amorphous mixed oxide of indium, gallium and zinc in the atomic proportions 4:2:3, quenched sample no. 2, free of defects by LAK ΔSCF on r²SCAN geometries (remark: such values missed their lab check; a learned potential made the glass) → shift in the average binding-energy separation (O 1s minus In 3d) with respect to crystalline In<sub>2</sub>O<sub>3</sub> 0.07 eV, offset of the mean oxygen 1s minus gallium 2p binding-energy difference from the crystalline beta-Ga<sub>2</sub>O<sub>3</sub> value -0.35 eV, shift in the average binding-energy separation (O 1s minus Zn 2p) with respect to crystalline ZnO -0.35 eV
amorphous In-Ga oxide (In:Ga = 1:5), defect-free, quenched sample 1 by LAK ΔSCF on r²SCAN geometries (remark: such values missed their lab check; a learned potential made the glass) → shift in the average binding-energy separation (O 1s minus In 3d) with respect to crystalline In<sub>2</sub>O<sub>3</sub> 0.28 eV, offset of the mean oxygen 1s minus gallium 2p binding-energy difference from the crystalline beta-Ga<sub>2</sub>O<sub>3</sub> value -0.10 eV
amorphous mixed oxide of indium, gallium and zinc in the atomic proportions 2:2:1, quenched sample no. 7, free of defects by LAK ΔSCF on r²SCAN geometries (remark: such values missed their lab check; a learned potential made the glass) → shift in the average binding-energy separation (O 1s minus In 3d) with respect to crystalline In<sub>2</sub>O<sub>3</sub> 0.06 eV, offset of the mean oxygen 1s minus gallium 2p binding-energy difference from the crystalline beta-Ga<sub>2</sub>O<sub>3</sub> value -0.29 eV, shift in the average binding-energy separation (O 1s minus Zn 2p) with respect to crystalline ZnO -0.27 eV
amorphous mixed oxide of indium, gallium and zinc in the atomic proportions 1:3:2, quenched sample no. 7, free of defects by LAK ΔSCF on r²SCAN geometries (remark: such values missed their lab check; a learned potential made the glass) → shift in the average binding-energy separation (O 1s minus In 3d) with respect to crystalline In<sub>2</sub>O<sub>3</sub> 0.27 eV, offset of the mean oxygen 1s minus gallium 2p binding-energy difference from the crystalline beta-Ga<sub>2</sub>O<sub>3</sub> value -0.11 eV, shift in the average binding-energy separation (O 1s minus Zn 2p) with respect to crystalline ZnO -0.11 eV
amorphous In-Ga-Zn oxide (In:Ga:Zn = 2:1:1), defect-free, quenched sample 3 by LAK ΔSCF on r²SCAN geometries (remark: such values missed their lab check; a learned potential made the glass) → shift in the average binding-energy separation (O 1s minus In 3d) with respect to crystalline In<sub>2</sub>O<sub>3</sub> -0.03 eV, offset of the mean oxygen 1s minus gallium 2p binding-energy difference from the crystalline beta-Ga<sub>2</sub>O<sub>3</sub> value -0.42 eV, shift in the average binding-energy separation (O 1s minus Zn 2p) with respect to crystalline ZnO -0.54 eV
amorphous mixed oxide of indium, gallium and zinc in the atomic proportions 3:2:1, quenched sample no. 1, free of defects by r²SCAN ΔSCF (remark: such values missed their lab check; a learned potential made the glass) → shift in the average binding-energy separation (O 1s minus In 3d) with respect to crystalline In<sub>2</sub>O<sub>3</sub> 0.12 eV, offset of the mean oxygen 1s minus gallium 2p binding-energy difference from the crystalline beta-Ga<sub>2</sub>O<sub>3</sub> value -0.42 eV, shift in the average binding-energy separation (O 1s minus Zn 2p) with respect to crystalline ZnO -0.37 eV
amorphous mixed oxide of indium, gallium and zinc in the atomic proportions 2:3:1, quenched sample no. 1, free of defects by LAK ΔSCF on r²SCAN geometries (remark: such values missed their lab check; a learned potential made the glass) → shift in the average binding-energy separation (O 1s minus In 3d) with respect to crystalline In<sub>2</sub>O<sub>3</sub> 0.30 eV, offset of the mean oxygen 1s minus gallium 2p binding-energy difference from the crystalline beta-Ga<sub>2</sub>O<sub>3</sub> value -0.35 eV, shift in the average binding-energy separation (O 1s minus Zn 2p) with respect to crystalline ZnO -0.10 eV
amorphous mixed oxide of indium, gallium and zinc in the atomic proportions 3:1:1, quenched sample no. 1, free of defects by LAK ΔSCF on r²SCAN geometries (remark: such values missed their lab check; a learned potential made the glass) → shift in the average binding-energy separation (O 1s minus In 3d) with respect to crystalline In<sub>2</sub>O<sub>3</sub> -0.03 eV, offset of the mean oxygen 1s minus gallium 2p binding-energy difference from the crystalline beta-Ga<sub>2</sub>O<sub>3</sub> value -0.36 eV, shift in the average binding-energy separation (O 1s minus Zn 2p) with respect to crystalline ZnO -0.33 eV
amorphous mixed oxide of indium, gallium and zinc in the atomic proportions 5:1:6, quenched sample no. 4, free of defects by r²SCAN ΔSCF (remark: such values missed their lab check; a learned potential made the glass) → shift in the average binding-energy separation (O 1s minus In 3d) with respect to crystalline In<sub>2</sub>O<sub>3</sub> -0.04 eV, offset of the mean oxygen 1s minus gallium 2p binding-energy difference from the crystalline beta-Ga<sub>2</sub>O<sub>3</sub> value -0.49 eV, shift in the average binding-energy separation (O 1s minus Zn 2p) with respect to crystalline ZnO -0.50 eV
amorphous mixed oxide of indium, gallium and zinc in the atomic proportions 1:3:6, quenched sample no. 4, free of defects by LAK ΔSCF on r²SCAN geometries (remark: such values missed their lab check; a learned potential made the glass) → shift in the average binding-energy separation (O 1s minus In 3d) with respect to crystalline In<sub>2</sub>O<sub>3</sub> 0.35 eV, offset of the mean oxygen 1s minus gallium 2p binding-energy difference from the crystalline beta-Ga<sub>2</sub>O<sub>3</sub> value -0.18 eV, shift in the average binding-energy separation (O 1s minus Zn 2p) with respect to crystalline ZnO -0.25 eV
amorphous mixed oxide of indium, gallium and zinc in the atomic proportions 4:1:1, quenched sample no. 3, free of defects by HSE06 ΔSCF on r²SCAN geometries (remark: such values missed their lab check; a learned potential made the glass) → shift in the average binding-energy separation (O 1s minus In 3d) with respect to crystalline In<sub>2</sub>O<sub>3</sub> -0.09 eV, offset of the mean oxygen 1s minus gallium 2p binding-energy difference from the crystalline beta-Ga<sub>2</sub>O<sub>3</sub> value -0.40 eV, shift in the average binding-energy separation (O 1s minus Zn 2p) with respect to crystalline ZnO -0.63 eV
amorphous InGaZnO<sub>4</sub> generated with a cooling rate of 270 K/ps, quenched sample no. 7, free of defects by r²SCAN ΔSCF (remark: such values missed their lab check; a learned potential made the glass) → shift in the average binding-energy separation (O 1s minus In 3d) with respect to crystalline In<sub>2</sub>O<sub>3</sub> 0.06 eV, offset of the mean oxygen 1s minus gallium 2p binding-energy difference from the crystalline beta-Ga<sub>2</sub>O<sub>3</sub> value -0.23 eV, shift in the average binding-energy separation (O 1s minus Zn 2p) with respect to crystalline ZnO -0.35 eV
amorphous In2O3, defect-free, quenched sample 3 by LAK ΔSCF on r²SCAN geometries (remark: such values missed their lab check; a learned potential made the glass) → shift in the average binding-energy separation (O 1s minus In 3d) with respect to crystalline In<sub>2</sub>O<sub>3</sub> -0.10 eV
amorphous In-Ga-Zn oxide (In:Ga:Zn = 1:2:1), defect-free, quenched sample 1 by HSE06 ΔSCF on r²SCAN geometries (remark: such values missed their lab check; a learned potential made the glass) → shift in the average binding-energy separation (O 1s minus In 3d) with respect to crystalline In<sub>2</sub>O<sub>3</sub> 0.18 eV, offset of the mean oxygen 1s minus gallium 2p binding-energy difference from the crystalline beta-Ga<sub>2</sub>O<sub>3</sub> value -0.21 eV, shift in the average binding-energy separation (O 1s minus Zn 2p) with respect to crystalline ZnO -0.18 eV
amorphous In-Ga-Zn oxide (In:Ga:Zn = 5:1:3), defect-free by HSE06 ΔSCF on r²SCAN geometries (remark: such values missed their lab check; a learned potential made the glass) → change in the mean binding-energy difference O 1s less In 3d (relative to crystalline In2O3, highest of 4 quenched samples) 0.06 eV, 1σ scatter of the shift in mean BE(O 1s) − mean BE(In 3d) over 4 quenched structures 0.06 eV, change in the mean binding-energy difference O 1s less Zn 2p (relative to crystalline ZnO, mean over 4 quenched samples) -0.48 eV, change in the mean binding-energy difference O 1s less Zn 2p (relative to crystalline ZnO, lowest of 4 quenched samples) -0.55 eV, change in the mean binding-energy difference O 1s less Zn 2p (relative to crystalline ZnO, highest of 4 quenched samples) -0.35 eV, 1σ scatter of the shift in mean BE(O 1s) − mean BE(Zn 2p) over 4 quenched structures 0.09 eV
amorphous In-Ga oxide (In:Ga = 3:1), defect-free, quenched sample 2 by HSE06 ΔSCF on r²SCAN geometries (remark: such values missed their lab check; a learned potential made the glass) → shift in the average binding-energy separation (O 1s minus In 3d) with respect to crystalline In<sub>2</sub>O<sub>3</sub> -0.02 eV, offset of the mean oxygen 1s minus gallium 2p binding-energy difference from the crystalline beta-Ga<sub>2</sub>O<sub>3</sub> value -0.46 eV
amorphous indium zinc oxide with an atomic In:Zn ratio of 1:1, quenched sample no. 2, free of defects by LAK ΔSCF on r²SCAN geometries (remark: such values missed their lab check; a learned potential made the glass) → shift in the average binding-energy separation (O 1s minus In 3d) with respect to crystalline In<sub>2</sub>O<sub>3</sub> -0.14 eV, shift in the average binding-energy separation (O 1s minus Zn 2p) with respect to crystalline ZnO -0.44 eV
amorphous mixed oxide of indium, gallium and zinc in the atomic proportions 1:1:2, quenched sample no. 6, free of defects by HSE06 ΔSCF on r²SCAN geometries (remark: such values missed their lab check; a learned potential made the glass) → shift in the average binding-energy separation (O 1s minus In 3d) with respect to crystalline In<sub>2</sub>O<sub>3</sub> 0.06 eV, offset of the mean oxygen 1s minus gallium 2p binding-energy difference from the crystalline beta-Ga<sub>2</sub>O<sub>3</sub> value -0.34 eV, shift in the average binding-energy separation (O 1s minus Zn 2p) with respect to crystalline ZnO -0.36 eV
amorphous indium gallium oxide with an atomic In:Ga ratio of 1:2, quenched sample no. 2, free of defects by r²SCAN ΔSCF (remark: such values missed their lab check; a learned potential made the glass) → shift in the average binding-energy separation (O 1s minus In 3d) with respect to crystalline In<sub>2</sub>O<sub>3</sub> 0.22 eV, offset of the mean oxygen 1s minus gallium 2p binding-energy difference from the crystalline beta-Ga<sub>2</sub>O<sub>3</sub> value -0.23 eV
amorphous mixed oxide of indium, gallium and zinc in the atomic proportions 10:1:1, undefected by LAK ΔSCF on r²SCAN geometries (remark: such values missed their lab check; a learned potential made the glass) → change in the mean binding-energy difference O 1s less In 3d (relative to crystalline In2O3, highest of 4 quenched samples) -0.02 eV, 1σ scatter of the shift in mean BE(O 1s) − mean BE(In 3d) over 4 quenched structures 0.06 eV, change in the mean binding-energy difference O 1s less Zn 2p (relative to crystalline ZnO, mean over 4 quenched samples) -0.51 eV, change in the mean binding-energy difference O 1s less Zn 2p (relative to crystalline ZnO, lowest of 4 quenched samples) -0.64 eV, change in the mean binding-energy difference O 1s less Zn 2p (relative to crystalline ZnO, highest of 4 quenched samples) -0.31 eV, 1σ scatter of the shift in mean BE(O 1s) − mean BE(Zn 2p) over 4 quenched structures 0.14 eV
amorphous mixed oxide of indium, gallium and zinc in the atomic proportions 1:1:4, undefected by r²SCAN ΔSCF (remark: such values missed their lab check; a learned potential made the glass) → change in the mean binding-energy difference O 1s less In 3d (relative to crystalline In2O3, highest of 4 quenched samples) 0.20 eV, 1σ scatter of the shift in mean BE(O 1s) − mean BE(In 3d) over 4 quenched structures 0.07 eV, change in the mean binding-energy difference O 1s less Zn 2p (relative to crystalline ZnO, mean over 4 quenched samples) -0.30 eV, change in the mean binding-energy difference O 1s less Zn 2p (relative to crystalline ZnO, lowest of 4 quenched samples) -0.37 eV, change in the mean binding-energy difference O 1s less Zn 2p (relative to crystalline ZnO, highest of 4 quenched samples) -0.15 eV, 1σ scatter of the shift in mean BE(O 1s) − mean BE(Zn 2p) over 4 quenched structures 0.1 eV
amorphous indium gallium oxide with an atomic In:Ga ratio of 2:1, quenched sample no. 1, free of defects by HSE06 ΔSCF on r²SCAN geometries (remark: such values missed their lab check; a learned potential made the glass) → shift in the average binding-energy separation (O 1s minus In 3d) with respect to crystalline In<sub>2</sub>O<sub>3</sub> 0.07 eV, offset of the mean oxygen 1s minus gallium 2p binding-energy difference from the crystalline beta-Ga<sub>2</sub>O<sub>3</sub> value -0.34 eV